B₃Al₅As₃Bi₅ [R3m, no. 160]
functional: r²SCAN
density of electronic states g(E) within roughly 0.4 eV on either side of the Fermi level: 0.088 states/eV per atom

Pd₂RhNiMg₄Sb₄ [I222, no. 23], cell parameters taken from Mg₄NiRhCo₂Sb₄
functional: GGA-PBEsol
density of electronic states g(E) within roughly 0.4 eV on either side of the Fermi level: 0.479 states/eV per atom

Sc2TiN3 [I4/mmm]
functional: TM
density of electronic states g(E) within roughly 0.4 eV on either side of the Fermi level: 0.233 states/eV per atom

Al₃B₅N₆As₂ [Pmm2, no. 25]
functional: r2SCAN+D3(BJ)
density of electronic states g(E) within roughly 0.4 eV on either side of the Fermi level: 0.204 states/eV per atom